We ran r2SCAN+U on AlNiY2O6 (space group P21/c) and found that its net magnetization is 0.11 T.
When MnCuKBr5 (space group C2/c) is calculated with r2SCAN+U+rVV10, the net magnetization is 0.20 T and the spin polarization P at the Fermi energy is 100 %.
When Ir5Ni4Ta4 (space group I4/m) is calculated with r2SCAN meta-GGA, the net magnetization is 0.086 T and the spin polarization P at the Fermi energy is -1 %.
When MnV2P3O12 (space group C2/c) is calculated with r2SCAN+U, the net magnetization is 0.11 T and the spin polarization P at the Fermi energy is -100 %.
We ran r2SCAN+rVV10 on NpCeKS4 (space group Imma) and found that its net magnetization is 0.22 T and its spin polarization P at the Fermi energy is 100 %.
We ran r2SCAN+rVV10 on PuBaTlCl6 (space group P-31c) and found that its net magnetization is 0.19 T.
When CuPtNi (space group Imm2) is calculated with r2SCAN meta-GGA, the net magnetization is 0.35 T and the spin polarization P at the Fermi energy is -56 %.
We ran r2SCAN meta-GGA on Ba8In3 (space group P-1) and found that its net magnetization is 0.023 T and its spin polarization P at the Fermi energy is 98 %.
We ran r2SCAN+U on Rb3MnF7 (space group P4/mbm) and found that its net magnetization is 0.19 T.
We ran r2SCAN meta-GGA on Y5S4 (space group R-3m) and found that its net magnetization is 0.047 T and its spin polarization P at the Fermi energy is 6 %.
When Fe4Ta3Ti (space group P4/mmm) is calculated with r2SCAN meta-GGA, the net magnetization is 0.31 T and the spin polarization P at the Fermi energy is 63 %.
We ran r2SCAN meta-GGA on Fe9V2La (space group R-3m) and found that its net magnetization is 1.10 T and its spin polarization P at the Fermi energy is -59 %.
We ran r2SCAN meta-GGA on MgSr3Ba4 (space group P4/mmm) and found that its net magnetization is 0.006 T and its spin polarization P at the Fermi energy is -15 %.
We ran r2SCAN meta-GGA on VMnNi14 (space group P4/mmm) and found that its net magnetization is 0.73 T and its spin polarization P at the Fermi energy is -66 %.
When Fr4RbHg3F12 (space group Im-3m) is calculated with r2SCAN meta-GGA, the net magnetization is 0.028 T and the spin polarization P at the Fermi energy is -98 %.
We ran r2SCAN+U on Fe2CuSr3O9 (space group P-3m1) and found that its net magnetization is 0.41 T and its spin polarization P at the Fermi energy is -25 %.